Simulation summary

r2SCAN+rVV10 run on SrRbCl3 in Pnma, #62 finished: formation energy per atom = -2.68 eV atom⁻¹
HSE06 run on CuSi2P3 in Imm2, #44 finished: theoretical VBM–CBM gap = 0.26 eV
PET-MAD, on a structure that it relaxed and DFT didn't run on ZnRhLa(101) surface in Pnma, #62 finished: adsorption energy of atomic carbon with the structure optimized and evaluated by a machine-learning potential = 2.06 eV
r2SCAN+rVV10 run on Pt2PdCs2S4 in Fmmm, #69 finished: calculated density = 6.30 g/cm^3, E_hull (compound itself excluded from the hull) = -5 meV/atom, cohesive energy per atom = 4.28 eV atom⁻¹